Compound & Space group & Theory & Remark & Formation energy [eV/atom] \\
\hline
rhombohedral Ag$_5$Sn & R32, #155 & HSE06 hybrid DFT & doubtful: it includes the strain energy of another functional's geometry & -0.02 \\
In6GaAs6Sb & R3m & r2SCAN meta-GGA & - & -0.34 \\
Hg8SeTe7 & Pmm2 & SCAN+rVV10 & - & -0.14 \\
trigonal LiCrSe$_2$ & P$\bar{3}$m1, #164 & WC & - & -0.84 \\
tetragonal Nb$_5$Mo & P4/mmm, #123 & HSE06 hybrid DFT & doubtful: it includes the strain energy of another functional's geometry & -0.05 \\
monoclinic Y$_4$SeS$_4$ & C2/m, #12 & DFT (PBEsol) & - & -2.09 \\
Sn2PbCdTe4 & Cmmm & vdW-DF-cx & - & -0.34 \\
UPS & I4/mmm & r2SCAN meta-GGA & doubtful: it includes the strain energy of another functional's geometry & -1.38 \\
VMoCr2C2 & Pm & rMS-RPBEl & - & -0.14 \\
Ag5Cu3 & P4/mmm & DFT (PBEsol) & - & 0.04 \\
tetragonal Ti$_2$Ta$_2$N$_3$ & I4/mmm, #139 & LAK & doubtful: it includes the strain energy of another functional's geometry & -1.34 \\
monoclinic C$_{26}$H$_{16}$Se$_2$ & P2/c, #13 & SevenNet-0+D3(BJ) (machine-learned potential) & doubtful: it relaxed to a cell whose proportions differ from the given one's by over 8% & -0.01 \\
MgCs2SiTeSe3 & Cm & DFT-LDA & doubtful: it includes the strain energy of another functional's geometry & -1.04 \\
Al5PAs4 & Imm2 & DFT-LDA & doubtful: it includes the strain energy of another functional's geometry & -0.49 \\
In3Al3PSb5 & Pmm2 & PET-MAD-S 1.6 (machine-learned potential) & doubtful: it relaxed to a cell whose proportions differ from the given one's by over 8% & 0.05 \\
orthorhombic LuMnRh$_2$ & Pmmm, #47 & r2SCAN meta-GGA & doubtful: it includes the strain energy of another functional's geometry & -0.72 \\